Calculated properties

Adsorbed atomic O on a-Al2O3 with OH coverage of 7.2 nm⁻² (coverage 0.90 per nm²) was studied in r2SCAN on r2SCAN+rVV10 geometries (remark: one small patch, and a learned potential made the glass; the surface is metastable, as it has a lower form; at best metastable, as a reacted form is lower; a bond of the surface opens), where its shift of the vacuum level by the adsorbate (relative to the adsorbate-free surface) equals 0.07 eV.